Calculated properties

r2SCAN+rVV10 run on bare silicon (001) wafer surface, 2×1 reconstructed, reaction PH3(g) → PH2* + H* (dissociative adsorption; PH2 goes to the Si atom and H to the Ga atom) at the two atoms of one dimer (bare Si and bare Ga), surface cell area 2.36 nm² (remark: not checked against measurements; the adsorbed state is at another site) finished: E_ads before reaction (negative = bound) = -1.22 eV